{"compound": "Cs2Na3InO4", "space_group": "P21/c, no. 14", "method": "r²SCAN", "electron mass (at 29° from [101]) [m_e]": 0.35, "electron mass (along b) [m_e]": 0.38, "electron mass (at 9° from [10−1]) [m_e]": 0.40}